N occupying the oxygen site in a-InGaZnO₄ cooled from the melt at 3 K/ps, defect of charge 0, N–Zn, N–In and N–In bonds 1.92, 2.10 and 2.20 Å long, respectively by r2SCAN (remark: a learned potential made the glass) -> Bader charge of that N -1.09 e
aqueous transformation of the reactants HCl and Zn(OH)(OGa(OH)₂(H₂O))(H₂O)₂ into the products GaCl(OH)₂(H₂O) and Zn(OH)₂(H₂O)₂, in pure water, 1 M undissociated molecules, continuum solvation only by ωB97M-V/SMD//B3LYP-D4 (remark: checked against only a few measurements) -> Gibbs free energy of reaction at 25 °C -0.3 kJ mol⁻¹, electronic energy change of the reaction 23.0 kJ mol⁻¹
Y₂O₃ with an amorphous structure, reaction Y-O + HF → Y-F + H-O of one molecule with one Y-O bond, minimum from a search over such bonds by r2SCAN+rVV10 (remark: this method missed its lab check on reaction energies; a learned potential made the glass; the search is unsure in glasses with a metal; the attacked bond doesn't fully break) -> reaction energy relative to the gas-phase molecule and the pristine glass (negative = exothermic) -2.53 eV
Br/Al(110) with 13.3 Br atoms nm⁻² adsorbed on the originally clean surface, reaction HBr(g) → Br(surface) + 1/2 H2(g), A = 0.90 nm² per surface cell by r2SCAN+rVV10 (remark: this method missed its lab check; a rebuilt layer, which a real surface needn't reach) -> average reaction energy from zero to this coverage -1.47 eV
In-Ga-Zn oxide (amorphous, 3:1:1 metal atomic ratio), O atom (bonded to 3 In at 2.09 to 2.17 Å), quenched, defect-free, sample ID 1 by r2SCAN with semicore states (remark: such values missed their lab check; a learned potential made the glass) -> electric quadrupole coupling constant C_Q of the O-17 nucleus 4.26 MHz
(0001) face of α-quartz (SiO₂), originally adsorbate-free and capped by Si-O-Si bridges, with 2.8 × 10¹⁴ O atoms/cm² each replaced by 2 Cl, removal of one surface atom as SiCl4(g), A = 1.44 nm² per surface cell by RPBE//r2SCAN+rVV10 (remark: not checked against measurements; a rebuilt layer, which a real surface needn't reach; an upper bound) -> lowest-energy removal cost among the sites examined, any ligands taken off the surface -0.84 eV
Sc-doped polar orthorhombic HfO₂ (Pca2₁) with Sc on 6.25% of cation sites and charge-compensating vacancies on 1.56% of O sites, biaxially strained (-2%) (001) film, one Hf₃₀Sc₂O₆₃ special quasi-random supercell, monodomain state, direction 1 the long axis and direction 3 the polar axis, with P measured from fluorite by LDA (remark: not checked against measurements) -> 33 component of the piezoelectric stress tensor e -0.80 C/m2, 31 component of the piezoelectric stress tensor e -0.55 C/m2, 32 component of the piezoelectric stress tensor e -1.36 C/m2, 15 component of the piezoelectric stress tensor e 0.04 C/m2, 24 component of the piezoelectric stress tensor e 0.83 C/m2
zinc and molybdenum co-doped AlN, hexagonal BN-like polymorph with planarity enforced, 12.5% and 4.17% of cation sites respectively, 0 GPa, Al₄₀Zn₆Mo₂N₄₈ quasirandom supercell, single configuration by r2SCAN (remark: not checked against measurements; a structure has almost no gap, so the k-mesh may be too coarse) -> relative energy with respect to the wurtzite phase 198.7 meV per formula unit
BCl₃ on Si(100)-(2×1) where every dimer carries one OH on one atom and one H on the other, the OH always on the same side of the row, not dissociated, surface concentration 0.85E14 cm-2 by r2SCAN+rVV10 (remark: at best metastable, as a reacted form is lower in r2SCAN+rVV10) -> VL shift upon adsorption 0.85 eV
InP (space group #216), under [110] uniaxial compressive stress by r2SCAN -> E_strain at 12% compressive strain 129.6 meV per atom
Sc-doped polar orthorhombic Hf₀.₅Zr₀.₅O₂ (Pca2₁) with Sc on 12.5% of cation sites and charge-compensating vacancies on 3.12% of O sites, fully relaxed, one Hf₁₄Zr₁₄Sc₄O₆₂ special quasirandom structure (SQS), single-domain, x_1 along the long axis and x_3 along P, with P referenced to fluorite by r2SCAN+rVV10 (remark: functionals disagree widely) -> clamped-ion piezoelectric coefficient e33 0.50 C/m2, internal-strain term of e33 -0.55 C/m2
gas-phase reaction Al(CH3CH(CH2)CH3)2(iPr-amd) → AlH(CH3CH(CH2)CH3)(iPr-amd) + CH3C(CH2)CH3, iPr-amd: N,N'-diisopropylacetamidinate by RPBE//PBE0-D3(BJ) (remark: the same calculation in ωB97M-V missed its lab check) -> enthalpy of reaction at 298 K 54.0 kJ mol⁻¹
wurtzite AlN with Sc on 41.7% of the cation sites, stress-free, one quasi-random Al28Sc20N48 cell, single domain by HSE06 (remark: functionals disagree widely) -> effective piezoelectric coefficient d33,f of a clamped film along c 16.97 pm/V
interstitial H in a stack of amorphous Al2O3 between Ru(0001) electrodes, 3.1 Å inside the electrode from interface 1, 10.5×10¹³ per cm² by PBEsol (remark: one site in one model) -> net Bader charge of the H atom -0.19 e
AlN, Nᵢ, charge state +2, total spin 1/2, approximate point group C1 by r2SCAN on HSE06 geometries -> total net spin on aluminum atoms 0.08 electrons, total net spin on nitrogen atoms 0.92 electrons
MgO (space group #225), [111] tensile deformation with full transverse and shear relaxation by r2SCAN -> small-strain Young's modulus 365 GPa
electron-impact fragmentation of MoHF₂ gas into the cation MoF₂⁺ and the atomic anion H⁻ by CCSD(T)//ωB97X-D3(BJ) (remark: not checked against measurements) -> minimum energy thermochemically required for the reaction at 0 K 10.80 eV
the first intermediate in the aqueous cleavage of the Si-N bond of Si(NH2)2F-NHSiH3 (a cluster model of silicon nitride) by H3PO4, 4 further explicit waters, etchant at 1 mol/L, associative path; at this point: adduct by B3LYP-D4/C-PCM -> Si(central)–N(leaving) bond length 1.722 Å, new Si–O bond length 1.700 Å, new bond–leaving group bond angle 118 °
free-standing GaSe monolayer with Bi at the Ga site by HSE06 (remark: such sites, shapes and spins missed their lab check) -> N_↑ − N_↓ (q = +2) 0.0 Bohr magnetons, d(Bi–Se) to the nearest neighbour at q = +2 2.65 Å, Bader partial charge on the Bi atom, cell charge +2 0.88 e, N_↑ − N_↓ (q = +1) 1 Bohr magnetons, d(Bi–Se) to the nearest neighbour at q = +1 2.71 Å, Bader partial charge on the Bi atom, cell charge +1 0.79 e
beta-Si₃N₄ (space group #176), Irᵢ, μ_tot(q = -2) = 1 μB, μ_tot(q = -3) = 0 μB, q = -3 in a metastable atomic configuration by HSE06 (remark: one charge is never the lowest (negative U); such barriers missed their lab check, and real ones can be far lower) -> E_b,n (classical, CC diagram, q = -2 before capture) 0.10 eV, non-radiative electron-capture barrier by Marcus theory, starting from charge state -2 0.13 eV
TiO₂ (anatase, 8 f.u.) with Ti partially replaced by 1 Ga and 1 V, lowest-energy configuration in the search, zero-stress geometry, symmetry P4̄2m, a ≤ b along the parent anatase axes by r2SCAN+rVV10 (remark: not checked against measurements) -> lattice constant a 3.750 Å, lattice parameter b 3.750 Å, c-axis lattice constant 9.567 Å, V per formula unit 33.63 Å^3
gas-phase reaction La(thd)3 → La(thd)2 + thd, thd: 2,2,6,6-tetramethyl-3,5-heptanedionato by ωB97M(2)//PBE0-D3(BJ) (remark: not checked against measurements; the functionals disagree widely) -> BDE at 298 K 528.6 kJ mol⁻¹
interstitial O in amorphous In-Zn oxide (In:Zn = 5:1), at a site where it rests at charge 0 as a peroxide ion, with O bonded to In at 2.24 Å, In at 2.26 Å, In at 2.48 Å, and O bonded to Zn at 1.99 Å, In at 2.16 Å, In at 2.47 Å by DD-PBE0 (remark: a learned potential made the glass; not checked against measurements, and a related check on crystals missed; a single hole may be bound too weakly; one site in one model; a lower form of another sort isn't counted) -> (0/-) level's depth below the conduction band minimum 0.27 eV, (-/2-) level's depth below the conduction band minimum 1.40 eV, (0/-) level relative to the valence band maximum 2.25 eV, (-/2-) level relative to the valence band maximum 1.12 eV
gas-phase dissociative electron attachment e⁻ + BH2(OtBu) → BH2 + OtBu⁻ by B2GP-PLYP-D3(BJ)//ωB97X-D3(BJ) (remark: not checked against measurements) -> minimum energy thermochemically required for the reaction at 0 K 4.17 eV